First-principles data

* RuOF4* dissociation to RuOF3* + F* on C2H5/Ru(0001) with 4.9 C2H5 species/nm², periodic surface cell of 1.02 square nanometres: RPBE//rev-vdW-DF2 (remark: the layer has a lower arrangement that the search missed; the layer rearranges into a higher form than its reference, and a lower one may exist; the search may have missed a lower arrangement of the layer; the barrier may be far too high, as the top wasn't joined to the reactant; no saddle, as the path falls straight to the products) maximum energy along the proposed reaction path, relative to the adsorbed reactant 0.19 eV
* MoO2Br2* dissociation to MoOBr2* + O* on NH/Mo(321) with 12.6 NH species/nm², periodic surface cell of 1.11 square nanometres: optB88-vdW//rev-vdW-DF2 (remark: the same calculation in rev-vdW-DF2 missed its lab check on clean surfaces' barriers; it may split as it lands; a ligand has nearly left the adsorbed molecule; the barrier may be far too high, as the top wasn't joined to the reactant; no saddle, as the path falls straight to the products) maximum energy along the proposed reaction path, relative to the adsorbed reactant 0.60 eV
* the reaction MoOCl4* → MoCl4* + O* on Si-terminated tetragonal MoSi2(112) precovered with 6.5 Cl per nm², 1.24 nm² cell: rev-vdW-DF2 (remark: this method missed its lab check on clean surfaces' barriers; the surface itself rearranges; the layer rearranges into a higher form than its reference, and a lower one may exist; an adsorbed state may be short-lived; may include a further rebuilding of the surface; the barrier may be far too high, as the top wasn't joined to the reactant; no saddle, as the path falls straight to the products) maximum energy along the proposed reaction path, relative to the adsorbed reactant 0.50 eV